Relaxed structures from a DFT study of these cases:
- the C-F pair (interstitial C and F off-centre on a vacant Rh site) in Rh (Fm-3m); 108-site supercell
- interstitial C in Rh (Fm-3m); 108-site supercell
- F off-centre on a vacant Rh site in Rh (Fm-3m); 108-site supercell

They can include metastable forms, forms that only their symmetry keeps from distorting, and reference structures, such as a clean host or a free molecule. Many lattices were held, and may come from another functional. Learned potentials proposed many of the starting structures, and made any amorphous part.

A supercell with F in place of Rh (1 F and 107 Rh atoms), relaxed in r2SCAN:
108
Lattice="0 -11.4155 0 -11.4155 0 0 0 0 -11.4155" pbc="T T T"
Rh -7.628 -9.513 -9.513
Rh -3.787 -9.513 -9.513
F 0 -9.513 -9.513
Rh -9.509 -7.607 -9.513
Rh -5.708 -7.611 -9.513
Rh -1.906 -7.607 -9.513
Rh -7.619 -5.716 -9.513
Rh -3.797 -5.716 -9.513
Rh 0 -5.726 -9.513
Rh -9.514 -3.805 -9.513
Rh -5.708 -3.805 -9.513
Rh -1.902 -3.805 -9.513
Rh -7.619 -1.894 -9.513
Rh -3.797 -1.894 -9.513
Rh 0 -1.885 -9.513
Rh -9.509 -0.004 -9.513
Rh -5.708 0.001 -9.513
Rh -1.906 -0.004 -9.513
Rh -9.509 -9.513 -7.607
Rh -5.708 -9.513 -7.611
Rh -1.906 -9.513 -7.607
Rh -7.609 -7.609 -7.609
Rh -3.806 -7.609 -7.609
Rh 0 -7.607 -7.607
Rh -9.511 -5.707 -7.609
Rh -5.708 -5.705 -7.61
Rh -1.904 -5.707 -7.609
Rh -7.608 -3.805 -7.61
Rh -3.808 -3.805 -7.61
Rh 0 -3.805 -7.611
Rh -9.511 -1.904 -7.609
Rh -5.708 -1.905 -7.61
Rh -1.904 -1.904 -7.609
Rh -7.609 -0.002 -7.609
Rh -3.806 -0.002 -7.609
Rh 0 -0.004 -7.607
Rh -7.619 -9.513 -5.716
Rh -3.797 -9.513 -5.716
Rh 0 -9.513 -5.726
Rh -9.511 -7.609 -5.707
Rh -5.708 -7.61 -5.705
Rh -1.904 -7.609 -5.707
Rh -7.609 -5.707 -5.707
Rh -3.806 -5.707 -5.707
Rh 0 -5.716 -5.716
Rh -9.513 -3.805 -5.705
Rh -5.708 -3.805 -5.707
Rh -1.903 -3.805 -5.705
Rh -7.609 -1.904 -5.707
Rh -3.806 -1.904 -5.707
Rh 0 -1.894 -5.716
Rh -9.511 -0.002 -5.707
Rh -5.708 0 -5.705
Rh -1.904 -0.002 -5.707
Rh -9.514 -9.513 -3.805
Rh -5.708 -9.513 -3.805
Rh -1.902 -9.513 -3.805
Rh -7.608 -7.61 -3.805
Rh -3.808 -7.61 -3.805
Rh 0 -7.611 -3.805
Rh -9.513 -5.705 -3.805
Rh -5.708 -5.707 -3.805
Rh -1.903 -5.705 -3.805
Rh -7.609 -3.805 -3.805
Rh -3.806 -3.805 -3.805
Rh 0 -3.805 -3.805
Rh -9.513 -1.905 -3.805
Rh -5.708 -1.904 -3.805
Rh -1.903 -1.905 -3.805
Rh -7.608 0 -3.805
Rh -3.808 0 -3.805
Rh 0 0.001 -3.805
Rh -7.619 -9.513 -1.894
Rh -3.797 -9.513 -1.894
Rh 0 -9.513 -1.885
Rh -9.511 -7.609 -1.904
Rh -5.708 -7.61 -1.905
Rh -1.904 -7.609 -1.904
Rh -7.609 -5.707 -1.904
Rh -3.806 -5.707 -1.904
Rh 0 -5.716 -1.894
Rh -9.513 -3.805 -1.905
Rh -5.708 -3.805 -1.904
Rh -1.903 -3.805 -1.905
Rh -7.609 -1.904 -1.904
Rh -3.806 -1.904 -1.904
Rh 0 -1.894 -1.894
Rh -9.511 -0.002 -1.904
Rh -5.708 0 -1.905
Rh -1.904 -0.002 -1.904
Rh -9.509 -9.513 -0.004
Rh -5.708 -9.513 0.001
Rh -1.906 -9.513 -0.004
Rh -7.609 -7.609 -0.002
Rh -3.806 -7.609 -0.002
Rh 0 -7.607 -0.004
Rh -9.511 -5.707 -0.002
Rh -5.708 -5.705 0
Rh -1.904 -5.707 -0.002
Rh -7.608 -3.805 0
Rh -3.808 -3.805 0
Rh 0 -3.805 0.001
Rh -9.511 -1.904 -0.002
Rh -5.708 -1.905 0
Rh -1.904 -1.904 -0.002
Rh -7.609 -0.002 -0.002
Rh -3.806 -0.002 -0.002
Rh 0 -0.004 -0.004

A supercell with F in place of Rh (1 F and 107 Rh atoms), relaxed in r2SCAN:
108
Lattice="0 -11.4155 0 -11.4155 0 0 0 0 -11.4155" pbc="T T T"
Rh -11.414 -11.398 -11.399
Rh -9.532 -9.513 -11.396
Rh -9.53 -11.398 -9.514
Rh -7.63 -9.516 -9.516
Rh -3.795 -9.518 -9.519
Rh -9.503 -7.608 -9.52
Rh -5.709 -7.613 -9.515
Rh -1.933 -7.58 -9.535
Rh -11.41 -5.72 -9.519
Rh -7.613 -5.711 -9.512
Rh -3.791 -5.722 -9.515
Rh -9.511 -3.803 -9.515
Rh -5.71 -3.803 -9.514
Rh -1.9 -3.804 -9.515
Rh -11.412 -1.884 -9.516
Rh -7.618 -1.895 -9.512
Rh -3.802 -1.9 -9.513
Rh -5.711 -0.001 -9.515
Rh -1.909 -0.015 -9.522
F -0.315 -9.251 -9.198
Rh -9.5 -9.52 -7.606
Rh -5.709 -9.515 -7.614
Rh -1.935 -9.533 -7.578
Rh -11.394 -7.58 -7.58
Rh -7.609 -7.61 -7.61
Rh -3.81 -7.606 -7.608
Rh -9.504 -5.702 -7.611
Rh -5.705 -5.707 -7.614
Rh -1.905 -5.704 -7.608
Rh -11.413 -3.804 -7.613
Rh -7.609 -3.805 -7.61
Rh -3.806 -3.807 -7.614
Rh -9.512 -1.902 -7.611
Rh -5.707 -1.904 -7.61
Rh -1.903 -1.904 -7.61
Rh -11.406 -0.015 -7.604
Rh -7.611 -0.001 -7.611
Rh -3.811 -0.01 -7.611
Rh -11.409 -9.518 -5.718
Rh -7.613 -9.512 -5.711
Rh -3.788 -9.515 -5.725
Rh -9.503 -7.611 -5.701
Rh -5.705 -7.614 -5.706
Rh -1.905 -7.606 -5.703
Rh -11.414 -5.722 -5.722
Rh -7.605 -5.707 -5.708
Rh -3.808 -5.705 -5.705
Rh -9.512 -3.805 -5.704
Rh -5.707 -3.805 -5.707
Rh -1.899 -3.807 -5.707
Rh -7.608 -1.904 -5.709
Rh -3.805 -1.908 -5.708
Rh 0 -1.9 -5.711
Rh -9.509 -0.003 -5.702
Rh -5.707 0 -5.704
Rh -1.902 -0.01 -5.702
Rh -9.512 -9.515 -3.802
Rh -5.711 -9.514 -3.802
Rh -1.899 -9.515 -3.804
Rh -11.413 -7.613 -3.804
Rh -7.608 -7.61 -3.805
Rh -3.807 -7.614 -3.808
Rh -9.512 -5.704 -3.804
Rh -5.707 -5.707 -3.806
Rh -1.899 -5.707 -3.808
Rh -7.609 -3.805 -3.805
Rh -3.806 -3.805 -3.806
Rh 0.001 -3.803 -3.803
Rh -9.51 -1.906 -3.803
Rh -5.708 -1.904 -3.805
Rh -1.903 -1.904 -3.805
Rh -11.413 -0.001 -3.802
Rh -7.607 -0.002 -3.804
Rh -3.809 0 -3.806
Rh -11.412 -9.516 -1.883
Rh -7.619 -9.512 -1.894
Rh -3.802 -9.512 -1.9
Rh -9.513 -7.611 -1.9
Rh -5.708 -7.61 -1.905
Rh -1.903 -7.61 -1.904
Rh -7.609 -5.71 -1.904
Rh -3.805 -5.707 -1.908
Rh -0.001 -5.711 -1.9
Rh -9.51 -3.804 -1.906
Rh -5.708 -3.805 -1.904
Rh -1.903 -3.805 -1.904
Rh -7.612 -1.9 -1.901
Rh -3.804 -1.904 -1.905
Rh -0.001 -1.895 -1.895
Rh -9.514 0.001 -1.899
Rh -5.709 -0.002 -1.906
Rh -1.902 -0.001 -1.902
Rh -5.711 -9.515 -0.001
Rh -1.907 -9.52 -0.013
Rh -11.408 -7.608 -0.01
Rh -7.613 -7.611 0
Rh -3.812 -7.611 -0.01
Rh -9.511 -5.704 -0.002
Rh -5.708 -5.704 -0.001
Rh -1.902 -5.702 -0.009
Rh -11.414 -3.803 -0.002
Rh -7.607 -3.804 -0.003
Rh -3.809 -3.805 -0.001
Rh -9.513 -1.899 0.001
Rh -5.709 -1.906 -0.003
Rh -1.902 -1.902 -0.001
Rh -7.614 0.001 0.001
Rh -3.811 -0.003 -0.004

A supercell with F in place of Rh (1 F and 107 Rh atoms), relaxed in r2SCAN:
108
Lattice="0 -11.4155 0 -11.4155 0 0 0 0 -11.4155" pbc="T T T"
Rh 0 -7.619 -11.404
Rh -7.607 -3.805 -11.414
Rh -5.708 -1.905 -11.414
Rh -5.707 -11.412 -9.513
F -11.366 -9.905 -9.513
Rh -7.626 -9.507 -9.513
Rh -3.788 -9.507 -9.513
Rh -9.522 -7.616 -9.513
Rh -5.707 -7.609 -9.513
Rh -1.89 -7.621 -9.513
Rh -7.616 -5.713 -9.513
Rh -3.799 -5.714 -9.513
Rh 0 -5.729 -9.513
Rh -9.514 -3.808 -9.513
Rh -5.707 -3.806 -9.513
Rh -1.902 -3.808 -9.513
Rh -7.624 -1.888 -9.513
Rh -3.795 -1.891 -9.513
Rh -0.001 -1.894 -9.513
Rh -9.488 -0.019 -9.513
Rh -1.926 -0.016 -9.513
Rh -9.503 -9.501 -7.6
Rh -5.707 -9.51 -7.61
Rh -1.909 -9.503 -7.605
Rh -7.609 -7.607 -7.611
Rh -3.805 -7.608 -7.611
Rh 0 -7.619 -7.622
Rh -9.513 -5.709 -7.611
Rh -5.708 -5.705 -7.609
Rh -1.902 -5.71 -7.611
Rh -7.607 -3.805 -7.612
Rh -3.809 -3.805 -7.611
Rh 0 -3.808 -7.611
Rh -9.508 -1.909 -7.605
Rh -5.708 -1.905 -7.612
Rh -1.908 -1.909 -7.606
Rh -7.607 0.001 -7.606
Rh -3.808 0.001 -7.607
Rh -0.003 -0.018 -7.587
Rh -7.615 -9.514 -5.713
Rh -3.8 -9.514 -5.712
Rh -0.001 -9.507 -5.725
Rh -9.514 -7.607 -5.707
Rh -5.708 -7.607 -5.704
Rh -1.902 -7.608 -5.707
Rh -7.611 -5.705 -5.708
Rh -3.804 -5.706 -5.709
Rh 0 -5.714 -5.714
Rh -9.514 -3.805 -5.705
Rh -5.708 -3.805 -5.707
Rh -1.902 -3.805 -5.704
Rh -7.608 -1.904 -5.704
Rh -3.808 -1.903 -5.705
Rh 0 -1.889 -5.72
Rh -9.509 0.001 -5.705
Rh -5.708 0 -5.707
Rh -1.907 0.001 -5.705
Rh 0 -11.411 -3.805
Rh -9.513 -9.51 -3.805
Rh -5.708 -9.512 -3.805
Rh -1.903 -9.51 -3.805
Rh -7.606 -7.607 -3.805
Rh -3.809 -7.607 -3.805
Rh 0 -7.609 -3.805
Rh -9.512 -5.705 -3.805
Rh -5.708 -5.707 -3.805
Rh -1.904 -5.705 -3.805
Rh -7.609 -3.805 -3.805
Rh -3.806 -3.805 -3.805
Rh 0 -3.806 -3.805
Rh -9.515 -1.905 -3.805
Rh -5.708 -1.905 -3.805
Rh -1.901 -1.905 -3.805
Rh -7.61 0.001 -3.805
Rh -3.806 0 -3.805
Rh -7.615 -9.514 -1.897
Rh -3.8 -9.514 -1.898
Rh -0.001 -9.507 -1.885
Rh -9.514 -7.607 -1.903
Rh -5.708 -7.607 -1.907
Rh -1.902 -7.608 -1.903
Rh -7.611 -5.705 -1.902
Rh -3.804 -5.706 -1.902
Rh 0 -5.714 -1.896
Rh -9.514 -3.805 -1.906
Rh -5.708 -3.805 -1.904
Rh -1.902 -3.805 -1.906
Rh -7.608 -1.904 -1.906
Rh -3.808 -1.903 -1.905
Rh 0 -1.889 -1.89
Rh -9.509 0.001 -1.905
Rh -5.708 0 -1.904
Rh -1.907 0.001 -1.905
Rh -9.503 -9.501 -0.01
Rh -5.707 -9.51 0
Rh -1.909 -9.503 -0.005
Rh -7.609 -7.607 0
Rh -3.805 -7.608 0
Rh -9.513 -5.709 0
Rh -5.708 -5.705 -0.002
Rh -1.902 -5.71 0.001
Rh -3.809 -3.805 0.001
Rh 0 -3.808 0.001
Rh -9.508 -1.909 -0.006
Rh -1.908 -1.909 -0.004
Rh -7.607 0.001 -0.005
Rh -3.808 0.001 -0.004
Rh -0.003 -0.018 -0.023

A supercell with interstitial F (1 F and 108 Rh atoms), relaxed in r2SCAN:
109
Lattice="0 -11.4155 0 -11.4155 0 0 0 0 -11.4155" pbc="T T T"
Rh -5.706 -9.526 -11.402
Rh -7.573 -7.61 -11.385
Rh -3.834 -7.61 -11.389
Rh -5.706 -5.694 -11.402
Rh -7.603 -3.798 -11.412
Rh -3.813 -3.797 -11.412
Rh 0 -3.772 -11.386
Rh -9.499 -1.903 -11.402
Rh -1.916 -1.903 -11.402
Rh -7.603 -0.007 -11.412
Rh -3.813 -0.008 -11.412
Rh 0 -0.033 -11.386
Rh -0.011 -7.61 -11.164
Rh -7.603 -9.516 -9.506
Rh -3.813 -9.517 -9.505
Rh 0 -9.542 -9.48
Rh -9.485 -7.61 -9.482
Rh -5.706 -7.61 -9.514
Rh -1.932 -7.61 -9.478
Rh -7.603 -5.704 -9.506
Rh -3.813 -5.704 -9.505
Rh 0 -5.679 -9.48
Rh -9.51 -3.798 -9.506
Rh -5.708 -3.801 -9.509
Rh -1.907 -3.797 -9.505
Rh -7.607 -1.903 -9.51
Rh -3.809 -1.903 -9.509
Rh 0 -1.903 -9.514
Rh -9.51 -0.007 -9.506
Rh -5.708 -0.004 -9.509
Rh -1.907 -0.008 -9.505
Rh -9.499 -9.526 -7.61
Rh -5.709 -9.508 -7.61
Rh -1.916 -9.527 -7.61
Rh -7.612 -7.61 -7.61
Rh -3.805 -7.61 -7.61
Rh 0 -7.61 -7.61
Rh -9.499 -5.694 -7.61
Rh -5.709 -5.712 -7.61
Rh -1.916 -5.694 -7.61
Rh -7.607 -3.802 -7.61
Rh -3.809 -3.801 -7.61
Rh 0 -3.806 -7.61
Rh -9.518 -1.903 -7.61
Rh -5.709 -1.903 -7.61
Rh -1.898 -1.903 -7.61
Rh -7.607 -0.003 -7.61
Rh -3.809 -0.004 -7.61
Rh 0 0.001 -7.61
Rh -7.603 -9.516 -5.715
Rh -3.813 -9.517 -5.716
Rh 0 -9.542 -5.741
Rh -9.485 -7.61 -5.739
Rh -5.706 -7.61 -5.707
Rh -1.932 -7.61 -5.743
Rh -7.603 -5.704 -5.715
Rh -3.813 -5.704 -5.716
Rh 0 -5.679 -5.741
Rh -9.51 -3.798 -5.715
Rh -5.708 -3.801 -5.712
Rh -1.907 -3.797 -5.716
Rh -7.607 -1.903 -5.711
Rh -3.809 -1.903 -5.712
Rh 0 -1.903 -5.707
Rh -9.51 -0.007 -5.715
Rh -5.708 -0.004 -5.712
Rh -1.907 -0.008 -5.716
Rh -0.011 -7.61 -4.056
Rh -9.524 -9.501 -3.793
Rh -5.706 -9.526 -3.819
Rh -1.894 -9.505 -3.797
Rh -7.573 -7.61 -3.836
Rh -3.834 -7.61 -3.832
Rh -9.524 -5.72 -3.793
Rh -5.706 -5.694 -3.819
Rh -1.894 -5.715 -3.797
Rh -7.603 -3.798 -3.809
Rh -3.813 -3.797 -3.809
Rh 0 -3.772 -3.834
Rh -9.499 -1.903 -3.819
Rh -5.709 -1.903 -3.8
Rh -1.916 -1.903 -3.819
Rh -7.603 -0.007 -3.809
Rh -3.813 -0.008 -3.809
Rh 0 -0.033 -3.834
Rh -5.706 -11.414 -1.903
Rh -0.011 -9.764 -1.903
Rh -7.573 -9.544 -1.903
Rh -3.834 -9.54 -1.903
F -11.376 -7.61 -1.903
Rh -9.246 -7.61 -1.903
Rh -5.705 -7.61 -1.903
Rh -2.138 -7.61 -1.903
Rh -7.573 -5.677 -1.903
Rh -3.834 -5.681 -1.903
Rh -0.011 -5.456 -1.903
Rh -9.485 -3.774 -1.903
Rh -5.706 -3.806 -1.903
Rh -1.932 -3.77 -1.903
Rh -7.612 -1.903 -1.903
Rh -3.805 -1.903 -1.903
Rh 0 -1.903 -1.903
Rh -9.485 -0.031 -1.903
Rh -1.932 -0.035 -1.903
Rh -9.524 -9.501 -0.012
Rh -1.894 -9.505 -0.008
Rh -9.524 -5.72 -0.012
Rh -1.894 -5.715 -0.008
Rh -5.709 -1.903 -0.005

A supercell with interstitial C and F in place of Rh (1 C, 1 F and 107 Rh atoms), relaxed in r2SCAN:
109
Lattice="0 -11.4155 0 -11.4155 0 0 0 0 -11.4155" pbc="T T T"
Rh -9.489 -9.54 -11.389
Rh -5.716 -9.524 -11.405
Rh -1.928 -9.534 -11.394
Rh -7.609 -7.611 -11.401
Rh -3.834 -7.617 -11.382
Rh -9.487 -5.68 -11.389
Rh -5.717 -5.7 -11.401
Rh -1.922 -5.679 -11.384
Rh -11.412 -3.802 -11.412
Rh -3.808 -3.796 -11.405
Rh -9.511 -1.902 -11.413
Rh -5.71 -1.903 -11.414
Rh -1.901 -1.902 -11.41
Rh -7.607 -0.011 -11.413
Rh -3.808 -0.007 -11.408
Rh 0 0 -11.412
Rh -0.028 -7.61 -11.349
Rh -7.607 -9.516 -9.502
Rh -3.808 -9.52 -9.506
Rh 0 -9.516 -9.513
Rh -9.501 -7.61 -9.506
Rh -5.697 -7.611 -9.518
Rh -1.917 -7.612 -9.519
Rh -7.606 -5.706 -9.503
Rh -3.809 -5.702 -9.505
Rh 0.001 -5.704 -9.513
Rh -9.51 -3.801 -9.508
Rh -5.709 -3.8 -9.506
Rh -1.906 -3.8 -9.507
Rh -11.411 -1.902 -9.511
Rh -7.61 -1.903 -9.51
Rh -3.808 -1.903 -9.51
Rh -9.512 -0.004 -9.509
Rh -5.708 -0.006 -9.507
Rh -1.906 -0.005 -9.508
Rh -9.511 -9.515 -7.611
Rh -5.71 -9.515 -7.609
Rh -1.901 -9.518 -7.611
Rh -7.597 -7.61 -7.614
Rh -3.803 -7.611 -7.61
Rh 0.001 -7.611 -7.611
Rh -9.511 -5.705 -7.611
Rh -5.709 -5.708 -7.609
Rh -1.901 -5.704 -7.611
Rh -11.411 -3.803 -7.611
Rh -7.609 -3.802 -7.61
Rh -3.806 -3.803 -7.61
Rh -9.514 -1.902 -7.611
Rh -5.71 -1.902 -7.611
Rh -1.897 -1.902 -7.611
Rh -11.411 -0.002 -7.611
Rh -7.61 -0.003 -7.61
Rh -3.808 -0.003 -7.61
Rh -11.412 -9.517 -5.711
Rh -7.606 -9.514 -5.719
Rh -3.808 -9.523 -5.717
Rh -9.495 -7.61 -5.719
Rh -5.689 -7.611 -5.695
Rh -1.914 -7.612 -5.704
Rh -11.41 -5.704 -5.711
Rh -7.604 -5.708 -5.718
Rh -3.809 -5.699 -5.717
Rh -9.508 -3.8 -5.713
Rh -5.71 -3.799 -5.714
Rh -1.906 -3.801 -5.712
Rh -11.411 -1.902 -5.71
Rh -7.609 -1.903 -5.711
Rh -3.806 -1.903 -5.71
Rh -9.51 -0.005 -5.712
Rh -5.709 -0.007 -5.713
Rh -1.906 -0.006 -5.713
Rh -0.02 -7.611 -3.878
Rh -9.487 -9.539 -3.833
Rh -5.717 -9.527 -3.813
Rh -1.922 -9.544 -3.833
Rh -7.608 -7.611 -3.818
Rh -3.846 -7.62 -3.845
Rh -9.485 -5.68 -3.833
Rh -5.717 -5.697 -3.816
Rh -1.914 -5.669 -3.843
Rh -11.41 -3.801 -3.809
Rh -7.604 -3.795 -3.805
Rh -3.809 -3.796 -3.814
Rh -9.511 -1.902 -3.807
Rh -5.709 -1.904 -3.804
Rh -1.901 -1.902 -3.809
Rh -7.606 -0.01 -3.807
Rh -3.809 -0.008 -3.811
Rh 0.001 0 -3.808
F -2.504 -7.497 -2.015
Rh -5.697 -11.41 -1.902
Rh -1.917 -11.41 -1.901
Rh -0.028 -9.58 -1.903
Rh -7.609 -9.528 -1.902
Rh -3.834 -9.547 -1.896
C -11.409 -7.608 -1.905
Rh -9.424 -7.61 -1.902
Rh -5.712 -7.613 -1.9
Rh -7.608 -5.695 -1.902
Rh -3.846 -5.667 -1.893
Rh -0.02 -5.635 -1.902
Rh -9.495 -3.794 -1.903
Rh -5.689 -3.818 -1.902
Rh -1.914 -3.809 -1.901
Rh -7.597 -1.899 -1.902
Rh -3.803 -1.903 -1.902
Rh 0.001 -1.901 -1.902
Rh -9.501 -0.006 -1.903
Rh -7.606 -3.794 0.001

A supercell with interstitial C and F in place of Rh (1 C, 1 F and 107 Rh atoms), relaxed in r2SCAN:
109
Lattice="0 -11.4155 0 -11.4155 0 0 0 0 -11.4155" pbc="T T T"
Rh -9.482 -9.538 -11.391
Rh -5.708 -9.519 -11.41
Rh -1.927 -9.537 -11.391
Rh -7.603 -7.612 -11.402
Rh -3.809 -7.611 -11.401
Rh -9.486 -5.68 -11.406
Rh -5.708 -5.703 -11.412
Rh -1.927 -5.677 -11.391
Rh -7.601 -3.796 -11.409
Rh -3.812 -3.798 -11.41
Rh -0.001 -3.798 -11.402
Rh -9.508 -1.903 -11.412
Rh -5.707 -1.902 -11.41
Rh -1.908 -1.903 -11.41
Rh -7.603 -0.007 -11.41
Rh -3.81 -0.005 -11.412
Rh -0.001 -0.004 -11.401
Rh -11.411 -7.606 -11.332
Rh -7.603 -9.518 -9.506
Rh -3.81 -9.516 -9.508
Rh -0.001 -9.527 -9.509
Rh -9.504 -7.611 -9.509
Rh -5.703 -7.613 -9.512
Rh -1.917 -7.611 -9.509
Rh -7.607 -5.708 -9.507
Rh -3.814 -5.706 -9.504
Rh -0.001 -5.699 -9.509
Rh -9.513 -3.802 -9.507
Rh -5.707 -3.805 -9.507
Rh -1.908 -3.798 -9.506
Rh -7.61 -1.902 -9.507
Rh -3.808 -1.901 -9.51
Rh -0.002 -1.898 -9.512
Rh -9.511 -0.009 -9.504
Rh -5.706 -0.003 -9.51
Rh -1.906 -0.005 -9.508
Rh -9.508 -9.516 -7.61
Rh -5.707 -9.518 -7.611
Rh -1.908 -9.519 -7.61
Rh -7.609 -7.62 -7.618
Rh -3.806 -7.613 -7.615
Rh -0.004 -7.615 -7.614
Rh -9.514 -5.709 -7.599
Rh -5.724 -5.709 -7.594
Rh -1.906 -5.703 -7.61
Rh -7.606 -3.801 -7.613
Rh -3.811 -3.805 -7.611
Rh -0.009 -3.804 -7.618
Rh -9.514 -1.919 -7.594
Rh -5.707 -1.902 -7.611
Rh -1.908 -1.902 -7.611
Rh -7.61 -0.006 -7.611
Rh -3.808 -0.003 -7.612
Rh -0.002 -0.001 -7.615
Rh -7.601 -9.519 -5.717
Rh -3.812 -9.518 -5.715
Rh -0.001 -9.527 -5.715
Rh -9.503 -7.629 -5.728
Rh -5.7 -7.62 -5.709
Rh -1.916 -7.612 -5.715
Rh -7.58 -5.729 -5.738
Rh -3.811 -5.708 -5.711
Rh -0.019 -5.698 -5.728
Rh -9.535 -3.775 -5.738
Rh -5.706 -3.801 -5.712
Rh -1.909 -3.796 -5.717
Rh -7.606 -1.9 -5.712
Rh -3.811 -1.902 -5.708
Rh -0.009 -1.895 -5.709
Rh -9.513 -0.006 -5.711
Rh -5.707 -0.006 -5.708
Rh -1.908 -0.007 -5.715
F -9.216 -5.411 -4.102
Rh -11.395 -7.59 -3.922
Rh -9.486 -9.522 -3.833
Rh -5.708 -9.516 -3.81
Rh -1.927 -9.538 -3.836
Rh -7.591 -7.629 -3.815
Rh -3.81 -7.611 -3.814
Rh -5.719 -5.709 -3.804
Rh -1.912 -5.68 -3.833
Rh -7.58 -3.775 -3.784
Rh -3.811 -3.802 -3.805
Rh -0.019 -3.785 -3.815
Rh -9.514 -1.914 -3.804
Rh -5.724 -1.919 -3.804
Rh -1.906 -1.903 -3.81
Rh -7.607 -0.006 -3.805
Rh -3.814 -0.009 -3.807
Rh -0.001 -0.004 -3.814
Rh -11.411 -9.596 -1.907
Rh -7.603 -9.527 -1.901
Rh -3.809 -9.527 -1.901
C -11.38 -7.575 -1.938
Rh -9.396 -7.59 -1.923
Rh -5.704 -7.615 -1.898
Rh -1.986 -7.606 -1.907
Rh -7.591 -5.698 -1.884
Rh -3.81 -5.699 -1.902
Rh -11.395 -5.59 -1.923
Rh -9.503 -3.785 -1.884
Rh -5.7 -3.804 -1.893
Rh -1.916 -3.798 -1.901
Rh -7.609 -1.895 -1.893
Rh -3.806 -1.898 -1.9
Rh -0.004 -1.899 -1.898
Rh -9.504 -0.004 -1.902
Rh -5.703 -0.001 -1.9
Rh -1.917 -0.004 -1.901

A supercell with interstitial C and F in place of Rh (1 C, 1 F and 107 Rh atoms), relaxed in r2SCAN:
109
Lattice="0 -11.4155 0 -11.4155 0 0 0 0 -11.4155" pbc="T T T"
Rh -3.817 -11.413 -11.4
Rh -1.934 -9.562 -11.4
Rh -9.493 -9.539 -11.395
Rh -5.711 -9.513 -11.409
Rh -7.603 -7.604 -11.401
Rh -3.812 -7.614 -11.403
Rh -9.482 -5.681 -11.388
Rh -5.709 -5.703 -11.411
Rh -1.928 -5.683 -11.387
Rh -11.412 -3.803 -11.403
Rh -7.602 -3.8 -11.411
Rh -3.809 -3.804 -11.403
Rh -9.51 -1.902 -11.411
Rh -5.712 -1.9 -11.408
Rh -1.898 -1.904 -11.398
Rh -7.608 -0.003 -11.412
Rh -0.011 -0.009 -11.403
Rh -0.002 -7.619 -11.321
Rh -11.414 -9.526 -9.507
Rh -7.606 -9.513 -9.504
Rh -3.814 -9.515 -9.505
Rh -9.503 -7.611 -9.508
Rh -5.706 -7.608 -9.51
Rh -1.917 -7.618 -9.511
Rh -11.413 -5.696 -9.503
Rh -7.604 -5.705 -9.507
Rh -3.811 -5.705 -9.505
Rh -9.508 -3.797 -9.504
Rh -5.707 -3.802 -9.505
Rh -1.905 -3.797 -9.51
Rh -7.606 -1.903 -9.51
Rh -3.808 -1.904 -9.508
Rh 0.001 -1.904 -9.512
Rh -9.513 -0.008 -9.51
Rh -5.707 -0.004 -9.513
Rh -1.906 -0.005 -9.522
Rh -9.505 -9.514 -7.612
Rh -5.716 -9.51 -7.612
Rh -1.904 -9.516 -7.613
Rh -11.413 -7.606 -7.611
Rh -7.611 -7.607 -7.611
Rh -3.807 -7.607 -7.61
Rh -9.508 -5.704 -7.611
Rh -5.708 -5.708 -7.61
Rh -1.905 -5.707 -7.612
Rh -7.607 -3.805 -7.611
Rh -3.804 -3.805 -7.607
Rh 0 -3.807 -7.61
Rh -9.511 -1.904 -7.611
Rh -5.709 -1.901 -7.608
Rh -1.9 -1.899 -7.611
Rh -11.413 0 -7.613
Rh -7.607 -0.001 -7.612
Rh -3.807 0 -7.612
Rh -11.41 -9.522 -5.721
Rh -7.605 -9.513 -5.718
Rh -3.815 -9.506 -5.724
Rh -9.499 -7.607 -5.714
Rh -5.708 -7.605 -5.709
Rh -1.915 -7.613 -5.713
Rh -7.603 -5.704 -5.714
Rh -3.806 -5.702 -5.715
Rh 0 -5.695 -5.718
Rh -9.504 -3.799 -5.716
Rh -5.709 -3.804 -5.713
Rh -1.903 -3.782 -5.695
Rh -11.406 -1.905 -5.717
Rh -7.605 -1.9 -5.712
Rh -3.812 -1.906 -5.716
Rh -9.507 -0.007 -5.717
Rh -5.696 -0.002 -5.698
Rh -1.903 -0.001 -5.705
Rh 0.001 -7.616 -3.898
Rh -3.842 -11.399 -3.838
Rh -9.49 -9.537 -3.826
Rh -5.713 -9.506 -3.808
Rh -1.929 -9.533 -3.843
Rh -7.603 -7.606 -3.819
Rh -3.813 -7.61 -3.817
Rh -9.484 -5.68 -3.831
Rh -5.706 -5.701 -3.806
Rh -1.927 -5.682 -3.828
Rh -11.404 -3.805 -3.813
Rh -7.601 -3.797 -3.806
Rh -3.814 -3.802 -3.81
Rh -9.507 -1.903 -3.81
Rh -5.711 -1.904 -3.807
Rh -1.885 -1.927 -3.837
Rh -11.394 -0.001 -3.841
Rh -7.607 -0.003 -3.805
F -2.15 -0.323 -2.191
Rh -5.696 -11.411 -1.898
Rh -0.081 -9.666 -1.905
Rh -7.603 -9.525 -1.901
Rh -3.815 -9.521 -1.895
C -11.404 -7.671 -1.901
Rh -9.409 -7.613 -1.903
Rh -5.705 -7.611 -1.903
Rh -2 -7.626 -1.9
Rh -7.595 -5.685 -1.903
Rh -3.809 -5.697 -1.9
Rh -11.413 -5.633 -1.9
Rh -9.505 -3.795 -1.903
Rh -5.69 -3.785 -1.901
Rh -1.907 -3.787 -1.897
Rh -11.399 -1.907 -1.893
Rh -7.612 -1.897 -1.901
Rh -3.83 -1.924 -1.88
Rh -9.525 0 -1.9
